We ran HSE06-D3(BJ)//r²SCAN+rVV10 with a CCSD(T) cluster correction on the etch step (*O)3SiCl + HF(g) + H2O(g) → (*O)2SiClF + *OH + H2O(g) (HF breaking the Si-O back bond, with H2O as the proton's relay) on α-cristobalite SiO2(101) surface with a coverage of 4.9 Cl/nm² (simulation cell of 1.63 nm²) (remark: r2SCAN+rVV10 missed its lab check on barriers) and found that its activation barrier (from the adsorbed state) is 1.01 eV and its transition-state energy (relative to the separated reactants) is 0.36 eV.